DFT results

Formula & Space group & Method & Result \\
\hline
tetragonal SrAlGe$_3$ & I4mm & r²SCAN & permittivity at 633 nm (ε1) 9.1; permittivity at 633 nm (ε2) 13 \\
rhombohedral Mn$_2$Pd$_4$SnSb & R-3m & r²SCAN & formation energy -0.5 eV/atom \\
monoclinic AuInS$_2$ & P2$_1$ & r²SCAN+rVV10 & volume 24 Å³/atom \\
tetragonal Cs$_2$PtBr$_2$Cl$_4$ & I4/mmm & r²SCAN+rVV10 & hole mass (in the ab plane) 4.3 m_e; hole mass (along c) 2.0 m_e \\